* FeRhNi2 [P3m1]: PBEsol net magnetic moment μ 1.14 μB/atom
* Ge2SiC [P-6m2, #187], 2 GPa: rVV10 a 3.718 angstrom, c lattice constant 6.896 angstrom, mass density 3.727 g/cm3, ⟨dNN⟩ 2.147 angstrom, shortest Si nearest-neighbour distance 2.147 angstrom, distance from silicon to the furthest atom in its first coordination sphere 2.147 angstrom
* ordered Mg0.75Zn0.25O [P4/mmm, #123]: PBEsol (remark: doubtful: it includes the strain energy of another functional's geometry) relative energy E_rel (reference: P3m1 structure) -76.09 meV per atom
* Fe2PtPd [Cmmm, #65], 6 GPa: r²SCAN net magnetic moment μ 1.71 μB/atom